Simulation summary

## KInH (R-3m), (11-20) surface, 5.1 Å film
DFT (r2SCAN) results
remark: doubtful: it includes the strain energy of another functional's geometry
surface energy: 0.37 J/m2

## rhombohedral Mg₃VRh₄ intermetallic (R-3m, no. 166), (10-10)-oriented surface, slab thickness = 3.7 Å
HISS results
remark: doubtful: it includes the strain energy of another functional's geometry
surface energy: 2.03 J/m2

## tetragonal calcium tin phosphide (Ca₄SnP) (P4/mmm, no. 123), (101)-oriented surface, slab thickness = 4.1 Å
DFT (PBEsol) results
surface energy: 0.54 J/m2

## rhombohedral cadmium gallium bismuth sulfide (CdGa₄Bi₄S) (R3m, no. 160), (010)-oriented surface, slab thickness = 6.6 Å
DFT (PBEsol) results
surface energy: 0.38 J/m2

## monoclinic ordered In₀.₅GaAl₀.₅O₃(010) surface (C2/c, no. 15), slab thickness = 9.0 Å
DFT (r2SCAN) results
surface energy: 1.34 J/m2

## rhombohedral ordered In₀.₄Al₀.₆P₀.₆Sb₀.₄(11-20) surface (R3m, no. 160), slab thickness = 6.2 Å
DFT (LDA) results
remark: doubtful: it includes the strain energy of another functional's geometry
surface energy: 0.71 J/m2

## rhombohedral ordered In₀.₈Ga₀.₂As(11-20) surface (R3m, no. 160), slab thickness = 8.5 Å
PET-OMAD-S (machine-learned potential) results
surface energy: 0.51 J/m2

## tetragonal BaRh₂Zn₂ intermetallic (I4/mmm, no. 139), (100)-oriented surface, slab thickness = 11.2 Å
hybrid DFT (HSE06) results
remark: doubtful: it includes the strain energy of another functional's geometry
surface energy: 1.04 J/m2